Calculated properties

When Sr3AsClBr2 (P4/mmm) is calculated with DFT-PBEsol, the electron effective mass m* is 0.37 m0. When CaCu2SiSe4 (I-42m) is calculated with r²SCAN+D3(BJ)-ATM, the electron effective mass m* is 0.18 m0.